Calculated properties

[r2SCAN] amorphous Ga-Zn oxide (Ga:Zn = 1:2), Zn atom (bonded to 4 O and 1 H; to 4 O without the defect; 1.90 Å from the defect) at interstitial H (charge -1; as H on metal; nearest metals Zn at 1.7 Å, Zn at 1.8 Å, Zn at 1.9 Å, Zn at 2.6 Å and Zn at 3.3 Å) (remark: not checked against measurements; a learned potential made the glass; usually not the lowest form at this charge; without the cell's charged background, about 0.2 eV higher per unit of positive charge; with the core hole its sign may differ): initial-state contribution to the Zn 1s binding energy shift from the average over Zn atoms in the defect-free film = 0.03 eV, initial-state chemical shift of the Zn 1s XPS binding energy from the same atom's defect-free value = 0.22 eV
[DD-PBE0 on HSE06 geometries] zinc-blende GaAs (F-43m), Ta on Ga's site, charge +1, spin 1/2, about D2d symmetry, nucleus: As with 3 Ga at 2.48 to 2.50 Å and 1 Ta at 2.50 Å, 2.5 Å from the atom with the most spin, mean of 4 alike: eQV_zz/h at the ⁷⁵As nucleus = -75.6 MHz, net spin within the atom's Voronoi cell = 0.011 electrons
[r2SCAN ΔSCF on r2SCAN+rVV10 geometries] fluorinated monoclinic HfO₂(1̄11) with a surface F density of 18.3 × 10¹⁴ cm⁻², N atom (bonded to 2 C and Hf, and to Hf of the surface) of intact adsorbed Hf(NEtMe)4, adsorbate coverage of 0.76 per nm² (remark: its lab check passed, but had no case like this; the surface is metastable, as it has a lower form; a bond of the surface opens): N 1s BE (vs. E_vac of the adsorbate-free surface, one-point calibration to experiment) = 405.08 eV
[rev-vdW-DF2] reaction HI* → H* + I* on Mo(110) precovered with 1.7 PhEt per nm², 1.75 nm² cell, PhEt: ethylbenzene (remark: the search may have missed a lower arrangement of the layer; the saddle is mainly another motion than the bond's breaking): dTS(I-H), breaking bond = 1.90 Å, ν_imag of the transition state (magnitude, slab frozen) = 44 cm⁻¹, q_ads(TS), net Bader charge = -0.36 e, ΔZPE‡ (forward) = -0.02 eV
[rev-vdW-DF2 on r2SCAN+rVV10 geometries] BSG oxide with a 4:15 B-to-Si atomic ratio (simulation cell Si₃₀B₈O₇₂), reaction Si-O + H2 → Si-H + H-O of one molecule with one Si-O bond, lowest among the bonds of this kind examined (remark: the same calculation in r2SCAN+rVV10 missed its lab check on reaction energies; the glass is a bond-switching model): E(product) − E(empty glass) − E(free molecule) = 0.58 eV
[ωB97X-D3(BJ)] homogeneous gas reaction PtCl₂(CO)₂ + GeH₂ → Pt(GeH₂Cl)Cl(CO)₂ (bond insertion): length of the reacting Pt–Cl bond in the first reactant = 2.28 Å, Pt–Cl Mayer bond order in the first reactant (reacting bond) = 0.81, q(Pt) (Hirshfeld, reactant 1) = 0.33 e
[r2SCAN-D4//ωB97X-D3(BJ)] the product complex of the gas-phase protolysis Nb(N(CH3)2)5 + H2O2 → Nb(N(CH3)2)4(OOH) + HN(CH3)2, singlet (remark: not checked against measurements): H(298 K) − ΣH(free reactants, 298 K) = -141.4 kJ mol⁻¹
[harmonic transition-state theory on r2SCAN+rVV10//rev-vdW-DF2] reaction Ru(PhEt)(chd)* + O* → Ru(cyclo[C(CH2CH2)CHCHCHCHCH])(chd)* + OH* on Ru(10-15) precovered with 5.9 O per nm², 1.69 nm² cell, PhEt: ethylbenzene, chd: 1,3-cyclohexadiene (remark: the same calculation in rev-vdW-DF2 missed its lab check on clean surfaces' barriers; a bond is so stretched that an adsorbate may be little more than its pieces; the layer rearranges into a higher form than its reference, and a lower one may exist; the barrier may be far too high, as the path may not begin at the reactant's lowest pose; the search may have missed a lower arrangement of the layer; may be too fast, as any rise to the separated fragments isn't counted): log₁₀(k1/s⁻¹), forward step, per site with θ = 1 for each adsorbed reactant, T = 200 °C = -10.8, log₁₀(k1/s⁻¹), forward step, per site with θ = 1 for each adsorbed reactant, T = 300 °C = -6.8, log₁₀(k1/s⁻¹), forward step, per site with θ = 1 for each adsorbed reactant, T = 400 °C = -3.9
[ωB97M-V//ωB97X-D3(BJ)] gas-phase protolysis MoH2(EtCp)2 + HCl → MoH2(EtCp)Cl + EtCpH, EtCpH: 1-ethylcyclopentadiene (remark: this method missed its lab check on transition metals' reaction enthalpies): reaction enthalpy ΔHr (298 K) = 128.8 kJ mol⁻¹, reaction free energy ΔG at 100 °C and 1 bar = 104.4 kJ mol⁻¹, reaction free energy ΔG at 200 °C and 1 bar = 97.8 kJ mol⁻¹, reaction free energy ΔG at 300 °C and 1 bar = 91.3 kJ mol⁻¹, reaction free energy ΔG at 400 °C and 1 bar = 85.0 kJ mol⁻¹
[rev-vdW-DF2] SiH3SiH2 adsorbed on Si-terminated tetragonal WSi2(112) precovered with 8.0 Cl per nm², 1.24 nm² cell (remark: this method missed its lab check on clean surfaces; the surface itself rearranges; the layer rearranges into a higher form than its reference, and a lower one may exist; the layer has a lower arrangement that the search missed; may include a further rebuilding of the surface): E_form using SiH₄ gas and H₂ gas as references = 0.16 eV, E_ads − E_ads(clean surface), positive if weaker = 1.12 eV
[r2SCAN+rVV10//rev-vdW-DF2] SiHCl₂ on EtCp-precovered (1.9 nm⁻²) Ni/Si-terminated NiSi(111), supercell area of 1.54 nm² (remark: the same calculation in rev-vdW-DF2 missed its lab check on clean surfaces): formation energy E_f with respect to gaseous HCl, SiH₄ and H₂ = -2.91 eV
[HSE06] gallium aluminum phosphide GaAl₃P₄ (P4̄3m, #215), interstitial Pd atom, chemically ordered alloy, elemental reservoirs (Δμi = 0 for all species) (remark: a lower state may be missing; a hybrid suits this metal reservoir poorly; not checked against measurements): formation energy ΔEf with the Fermi level at the center of the bandgap = 0.48 eV, most stable charge state with the Fermi level at midgap = 0.00 e, E_form at the VBM (q = +1) = 0.44 eV, E_form at the VBM (q = 0) = 0.48 eV
[B3LYP-D4/C-PCM with no outer waters] [Cu(C₄H₅NO₄)(H₂O)₂] in water, square pyramidal, doublet, ligand bound by 1 amine N and 2 carboxyl O; ligand, in any protonation state: L-aspartate: highest harmonic frequency = 3816 cm⁻¹
[RPBE//rev-vdW-DF2] the reaction Ir(CH2CHCH2)3* → Ir(CH2CHCH2)2* + CH2CHCH2* on Ir(111) precovered with 3.7 NH per nm², 1.61 nm² cell (remark: counts from the reactant's rearranged layer; the top may be too high, as its layer is in a higher form than the reactant's; the search may have missed a lower arrangement of the layer; any barrier to entering the layer is left out; DFT didn't follow the whole path; the saddle is mainly another motion than the bond's breaking): apparent activation barrier, referenced to the gas-phase reactant = 1.83 eV
[r2SCAN+rVV10] bixbyite-phase In₂O₃(111) after hydroxylation, with 3.4 μ-OH per nm², etch step *In + *OH + HF(g) → *In-F + H2O(g) (HF turning OH into H2O), cell area 1.78 nm² (remark: not checked against measurements; a higher saddle may lie on the way; includes a rearrangement after desorption; no saddle was found; the barrier from the intact adsorbed state is unknown): overall reaction barrier, taken as the greatest climb from any state to a later one on the energy profile including desorption = 0.92 eV
[PBEsol] clean 2×1-reconstructed Si(001) surface, band of the Ge-H stretch of GeH2 bonded to C and Si (the lower in wavenumber of 2 such; one mode per cell) at the reacting site after the step GeH3CH3(g) → GeH2CH3* + H* (at the two atoms of one dimer (bare Si and bare Si)), 2.4 nm² surface cell (remark: not checked against measurements; the product may have lower forms): infrared band strength per cell for out-of-plane polarisation = 1.7 km/mol
[r2SCAN] O diffusion along the Σ11 (113)[11̄0] symmetric tilt grain boundary in fcc Al (remark: this method missed its lab check): relative energy of substitutional O, referenced to the most stable O state there = 0.55 eV, energy penalty for interstitial occupancy by O relative to its most stable state there = 0.00 eV
[RPBE on r2SCAN geometries] La_Ti substitutional defect in amorphous Ti₄₇N₃₃O₂₀, sample mean, one value per site (remark: not checked against measurements; a learned potential made the glass; only 1 site gave a value; sites were chosen for an easy hop of the host's atom): E_bind to an adjacent Ti vacancy (> 0 for attraction) = 0.74 eV, barrier to jump into a neighbouring Ti vacancy = 0.66 eV, vacancy-assisted diffusion activation energy measured from the Ti self-diffusion value (difference of migration barriers, less the binding to the vacancy) = -1.23 eV
[r2SCAN+rVV10] Nb₂O₅ in non-crystalline form, reaction Nb-O + NH3 → Nb-NH2 + H-O of one molecule with one Nb-O bond, single site chosen for a low-energy product: bond length 1.86 Å, Nb under attack with 5 O neighbors, departing O with 2 Nb neighbors and a bond angle of 110° (remark: not checked against measurements; a learned potential made the glass; other bonds change too; the search is unsure in glasses with a metal; counted from a lower form of the glass): reactant complex energy with respect to the isolated molecule and the empty glass = -0.95 eV
[HSE06//r2SCAN+rVV10] Ge(110), with one H on each top Ge atom, after replacing 0.7 H per nm² by Cl, 1.36 nm² cell (remark: r2SCAN+rVV10 missed its lab check on level shifts): Ev of the slab's upper half relative to E_vac = -4.84 eV, LUMO energy of the top half of the slab with respect to the vacuum level = -3.43 eV
[RPBE//rev-vdW-DF2] dmap adsorbed on Al/Cu-terminated θ-CuAl2(101), dmap: 1-dimethylamino-2-propoxide (remark: the same calculation in rev-vdW-DF2 missed its lab check): formation energy relative to CH₄(g), H₂O(g), NH₃(g) and H₂(g) = 4.86 eV
[ωB97X-D3(BJ)] gaseous WO(CH3O)3Cl: magnitude of the dipole moment = 2.35 D
[HSE06 on r2SCAN geometries] a-GaZnO (Ga:Zn = 2:1), Zn atom (bonded to 4 O; 2.60 Å from the defect) at interstitial H (charge +1; as a hydroxyl; nearest metals Ga at 2.3 Å, Ga at 2.4 Å, Ga at 2.6 Å, Zn at 2.6 Å and Zn at 3.0 Å) (remark: such values missed their lab check; a learned potential made the glass): C_Q (e²qQ/h) of ⁶⁷Zn = 25.9 MHz
[r2SCAN] TiAlN2 (I41/amd), Ir migration by the vacancy mechanism, an ordered alloy, on N's site, paired with a vacancy of N: Bader atomic charge of iridium in the transition-state configuration = -2.11 e, transition-state iridium magnetic moment = 0.01 Bohr magnetons, saddle-point relaxation volume = 23.1 Å3, shortest Ir-N interatomic distance at the saddle point = 2.03 Å, shortest Ir-Al interatomic distance at the saddle point = 2.23 Å, shortest Ir-Ti interatomic distance at the saddle point = 2.26 Å